Simulation summary

Rb2PdCl4F2 in C2/m, no. 12 | HSE12 | computed widest gap near the Fermi level: 3.064 eV | computed gap between filled and empty levels: 3.064 eV
Sc3MoO6 in R-3, no. 148, La(Sc), substitution level 1/12 | DD-RSH-CAM | computed widest gap near the Fermi level: 3.748 eV | computed gap between filled and empty levels: 3.748 eV | net spin moment of the cell: 12 μB | largest spin moment on one atom: 1.965 μB
In4Al3P7 in R3m, neutral In vacancy (site 4 of 4), 42-atom cell | DFT (LDA) | computed gap between filled and empty levels: 0.000 eV
AlB2-type ZrB2 in P6/mmm, Rh substituting for Zr, 1 in 8 | LDA (VWN) | density of states within about 0.4 eV of the Fermi level: 0.233 states/eV per atom
(010)-oriented La3Ir3Ga2 surface in Cmcm, no. 63, 11.8 Å thick film | DFT-PBEsol | density of states within about 0.2 eV of the Fermi level: 0.558 states/eV per atom
(110)-oriented Hf2ZrNi surface in P4/mmm, no. 123, 6.7 Å thick film | DFT (LDA) (remark: doubtful: it includes the strain energy of another functional's geometry) | surface energy: 1.95 J/m2
La4AuBr5 in C2/m, no. 12 | HSEsol | computed band gap: 0.00 eV
YScZnIn in F-43m, no. 216, V(In)^×, 32-atom simulation cell, with respect to the elemental phases | PET-OMat-S (machine-learned potential) | formation energy: 1.66 eV
Hf5ZrN5 in C2/m, no. 12 | DFT (r2SCAN) | density of states within about 0.4 eV of the Fermi level: 0.345 states/eV per atom
Sr2AuSb in Fm-3m, (110) surface, 5.5 Å film | DFT (r2SCAN) | surface energy: 0.55 J/m2
BaPdAg2In4 in R-3m, Fe substituting for Pd, 1 in 4 | WC (remark: doubtful) | net spin moment of the cell: 2.044 μB
MoP in P3m1, no. 156, Bi(Mo), substitution level 1/18 | DFT-PBEsol | density of states within about 0.4 eV of the Fermi level: 0.401 states/eV per atom